Calculated properties

According to r2SCAN meta-GGA, the Cu_Te⁰ defect (next to 3 Cu and 1 In) in copper indium ditelluride in Pmn21 (periodic cell with 32 atoms) has a largest host-atom relaxation distance of 2.752 angstrom.

At the DFT-LDA level, a neutral Se vacancy (next to 1 Cd and 3 Mg) in Mg2Cd2Se3Te in Cm (32-atom cell, from the pure elements) (remark: doubtful: it includes the strain energy of another functional's geometry) shows an energy of formation of 3.87 eV.